Within r2SCAN+rVV10, CuBS2 (P3m1) is found to have a formation energy from the elements of -0.23 eV atom⁻¹.

PbSb2O6 (P-31m) was studied in r2SCAN+rVV10, where its formation energy from the elements equals -1.60 eV atom⁻¹.

Within GGA-PBEsol, the barium copper oxide Ba<sub>2</sub>CuO<sub>3</sub> (Immm) is found to have a formation energy from the elements of -2.00 eV atom⁻¹.

ScAgP<sub>2</sub>S<sub>6</sub> (P-31c) was studied in r²SCAN, where its formation energy from the elements equals -0.79 eV atom⁻¹.